Computed values

With RPBE//rev-vdW-DF2, we obtain for hydrogen adatom on hydrogen-precovered rhodium (211) (11.2 × 10¹⁴ preadsorbed atoms/cm²) (surface cell area 1.78 nm²) (remark: the same calculation in rev-vdW-DF2 missed its lab check on clean surfaces) a ΔE_form, H2(g) reference of -0.28 eV. Calculations on SiH3SiH2/Ir(111) precovered with hfac at a density of 1.9 nm⁻² (1.61 nm² cell, hfac: hexafluoroacetylacetonate) with rev-vdW-DF2 (remark: this method missed its lab check on clean surfaces; an adsorbed state may be short-lived; only a state on top of the layer, and a chemisorbed one may have been missed) yield a ΔE_form (ref. SiH4(g) and H2(g)) of 1.45 eV.